r2SCAN gives La2Pd6Si in Immm, #71 a reflectance (450 nm) of 44 %, a reflectance (550 nm) of 47 %, a reflectance (633 nm) of 50 % and a reflectance (650 nm) of 51 %.
r2SCAN gives Ba3Cu2Si4 in C2/m, #12 a reflectance (450 nm) of 36 %, a reflectance (550 nm) of 34 %, a reflectance (633 nm) of 36 % and a reflectance (650 nm) of 38 %.
r2SCAN predicts that PdInGa3 in P21/m has a reflectance (450 nm) of 76 %, a reflectance (550 nm) of 76 %, a reflectance (633 nm) of 74 % and a reflectance (650 nm) of 74 %.
r2SCAN predicts that Ir7Zn in Fm-3m, #225 has a reflectance (450 nm) of 73 %, a reflectance (550 nm) of 74 %, a reflectance (633 nm) of 75 % and a reflectance (650 nm) of 76 %.
r2SCAN gives Rh2IrPd in R-3m a reflectance (450 nm) of 74 %, a reflectance (550 nm) of 81 %, a reflectance (633 nm) of 80 % and a reflectance (650 nm) of 80 %.
r2SCAN gives Pd3Ag2Sn in Cmmm, #65 a reflectance (450 nm) of 55 %, a reflectance (550 nm) of 58 %, a reflectance (633 nm) of 59 % and a reflectance (650 nm) of 60 %.
r2SCAN predicts that VIrGe in P-6m2, #187 has a reflectance (450 nm) of 57 %, a reflectance (550 nm) of 49 %, a reflectance (633 nm) of 53 % and a reflectance (650 nm) of 53 %.
r2SCAN gives Sr2PdZn2 in Amm2 a reflectance (450 nm) of 45 %, a reflectance (550 nm) of 61 %, a reflectance (633 nm) of 65 % and a reflectance (650 nm) of 65 %.
r2SCAN predicts that BaPdGaGe2 in I-4m2 has a reflectance (450 nm) of 52 %, a reflectance (550 nm) of 53 %, a reflectance (633 nm) of 59 % and a reflectance (650 nm) of 60 %.
r2SCAN gives LaPtGe2 in Cmcm, #63 a reflectance (450 nm) of 44 %, a reflectance (550 nm) of 47 %, a reflectance (633 nm) of 48 % and a reflectance (650 nm) of 48 %.
r2SCAN predicts that LaPtGeSi2 in I4mm has a reflectance (450 nm) of 54 %, a reflectance (550 nm) of 55 %, a reflectance (633 nm) of 54 % and a reflectance (650 nm) of 54 %.
r2SCAN gives LaRh2Sb in Pnma, #62 a reflectance (450 nm) of 47 %, a reflectance (550 nm) of 50 %, a reflectance (633 nm) of 51 % and a reflectance (650 nm) of 51 %.
r2SCAN+rVV10 gives TaMoTe4 in Pmn21, #31 a reflectance (450 nm) of 39 %, a reflectance (550 nm) of 37 %, a reflectance (633 nm) of 39 % and a reflectance (650 nm) of 39 %.
r2SCAN predicts that Zr2PdGe2 in P4/mbm, #127 has a reflectance (450 nm) of 44 %, a reflectance (550 nm) of 45 %, a reflectance (633 nm) of 46 % and a reflectance (650 nm) of 47 %.
r2SCAN gives Cu2AuIn4 in R-3m, #166 a reflectance (450 nm) of 81 %, a reflectance (550 nm) of 77 %, a reflectance (633 nm) of 76 % and a reflectance (650 nm) of 77 %.
r2SCAN predicts that W2N3 in Cm, #8 has a reflectance (450 nm) of 42 %, a reflectance (550 nm) of 42 %, a reflectance (633 nm) of 41 % and a reflectance (650 nm) of 41 %.
r2SCAN predicts that Sc4BS3 in Cmmm, #65 has a reflectance (450 nm) of 29 %, a reflectance (550 nm) of 34 %, a reflectance (633 nm) of 36 % and a reflectance (650 nm) of 37 %.
r2SCAN predicts that Pd8AgSi2 in Immm, #71 has a reflectance (450 nm) of 56 %, a reflectance (550 nm) of 62 %, a reflectance (633 nm) of 65 % and a reflectance (650 nm) of 65 %.
r2SCAN predicts that Ca6AgIn5 in P2/m, #10 has a reflectance (450 nm) of 55 %, a reflectance (550 nm) of 56 %, a reflectance (633 nm) of 59 % and a reflectance (650 nm) of 60 %.
r2SCAN predicts that Sc2NiP2 in P63/mmc has a reflectance (450 nm) of 38 %, a reflectance (550 nm) of 43 %, a reflectance (633 nm) of 42 % and a reflectance (650 nm) of 42 %.
r2SCAN gives Sc3Zr3RuTe2 in P-62m a reflectance (450 nm) of 44 %, a reflectance (550 nm) of 48 %, a reflectance (633 nm) of 52 % and a reflectance (650 nm) of 53 %.
r2SCAN predicts that Zr4TiZn in Cmmm, #65 has a reflectance (450 nm) of 57 %, a reflectance (550 nm) of 59 %, a reflectance (633 nm) of 60 % and a reflectance (650 nm) of 60 %.
r2SCAN gives Ba2MgZn3Sn4 in P-4m2, #115 a reflectance (450 nm) of 58 %, a reflectance (550 nm) of 53 %, a reflectance (633 nm) of 49 % and a reflectance (650 nm) of 48 %.
r2SCAN gives TiNi6Sn in P4/mmm, #123 a reflectance (450 nm) of 60 %, a reflectance (550 nm) of 62 %, a reflectance (633 nm) of 65 % and a reflectance (650 nm) of 66 %.
r2SCAN gives AgZnAl2 in P4mm, #99 a reflectance (450 nm) of 80 %, a reflectance (550 nm) of 79 %, a reflectance (633 nm) of 75 % and a reflectance (650 nm) of 75 %.
r2SCAN predicts that ScPd2Ga2 in Pmmn, #59 has a reflectance (450 nm) of 42 %, a reflectance (550 nm) of 51 %, a reflectance (633 nm) of 56 % and a reflectance (650 nm) of 57 %.
r2SCAN gives La3U2Tc4 in C2/m a reflectance (450 nm) of 55 %, a reflectance (550 nm) of 55 %, a reflectance (633 nm) of 58 % and a reflectance (650 nm) of 59 %.
r2SCAN predicts that BaAu6Si2 in P4/mmm, #123 has a reflectance (450 nm) of 62 %, a reflectance (550 nm) of 58 %, a reflectance (633 nm) of 57 % and a reflectance (650 nm) of 58 %.
r2SCAN gives Y6Ni13Al4 in Im-3m a reflectance (450 nm) of 50 %, a reflectance (550 nm) of 59 %, a reflectance (633 nm) of 63 % and a reflectance (650 nm) of 63 %.
r2SCAN gives ZrNi2 in Cmcm a reflectance (450 nm) of 60 %, a reflectance (550 nm) of 58 %, a reflectance (633 nm) of 61 % and a reflectance (650 nm) of 62 %.
r2SCAN gives BaHfCuAs3 in Cmcm a reflectance (450 nm) of 37 %, a reflectance (550 nm) of 35 %, a reflectance (633 nm) of 39 % and a reflectance (650 nm) of 40 %.
r2SCAN predicts that Ca2MgZn16 in R3m, #160 has a reflectance (450 nm) of 73 %, a reflectance (550 nm) of 70 %, a reflectance (633 nm) of 68 % and a reflectance (650 nm) of 68 %.